Computed values

Crystal	Case	Functional	Remark	Result
the 180° domain wall on (21-30) in wurtzite MgSe	an IDB* with a kink every 2½ cells, whose step moves those kinks	r²SCAN+rVV10	-	d_mean(Mg) inside a domain 2.567 Å; average bond length of Mg at the domain wall 2.565 Å; average Mg bond length at the saddle point of domain-wall motion 2.560 Å
NaCl-type MgO–BeO superlattice with (110) orientation	space group P1, fully relaxed cell, 2/2 cation-plane repeat	r²SCAN+rVV10	not checked against measurements; the rock-salt cell is probably only metastable	⟨Mg–X⟩ bond length 2.079 Å; shortest Mg bond length 1.984 Å; effective co-ordination number of magnesium 5.7; maximum Mg displacement from the ideal position 0.21 Å; ⟨Be–X⟩ bond length 1.565 Å; shortest Be bond length 1.535 Å
rutile TiO2 with 1 Ti replaced by Mg and 1 oxygen vacancy in a supercell of 8 formula units	most stable configuration found, (110)-oriented film coherently strained on IrO2, Cm symmetry	r²SCAN+rVV10	not checked against measurements; for one orientation of the dopants	⟨Mg–X⟩ bond length 1.991 Å; shortest Mg bond length 1.932 Å; effective co-ordination number of magnesium 4.8; maximum Mg displacement from the ideal position 0.20 Å; ⟨Ti–X⟩ bond length 1.922 Å; shortest Ti bond length 1.764 Å
anatase TiO2 with magnesium replacing 1 of the titanium atoms and 1 magnesium interstitial in every 16 formula units	Pmm2 symmetry, lowest in energy of the configurations tested, relaxed at zero stress	r²SCAN+rVV10	not checked against measurements	⟨Mg–X⟩ bond length 1.998 Å; shortest Mg bond length 1.932 Å; effective co-ordination number of magnesium 5.2; ⟨Ti–X⟩ bond length 1.946 Å; shortest Ti bond length 1.836 Å; effective co-ordination number of titanium 5.8
NaCl-type MgO–BeO superlattice with (110) orientation	space group P21, fully relaxed cell, 4/2 cation-plane repeat	r²SCAN+rVV10	not checked against measurements	⟨Mg–X⟩ bond length 2.090 Å; shortest Mg bond length 2.013 Å; effective co-ordination number of magnesium 5.8; maximum Mg displacement from the ideal position 0.35 Å; ⟨Be–X⟩ bond length 1.550 Å; shortest Be bond length 1.529 Å